molecular O₂ at an interstitial site in a-InGaZnO₄ with a reduced density of 4.75 g/cm³, void-adjacent site where it sits as triplet O₂ in charge state 0, neither O bonded to a metal; HSE06 (remark: a learned potential made the glass; not checked against measurements, and a related check on crystals missed; one site in one model; includes a lasting rearrangement of the glass); transition level below conduction band (0/-2): 0.20 eV; transition level below conduction band (-1/-2): 0.03 eV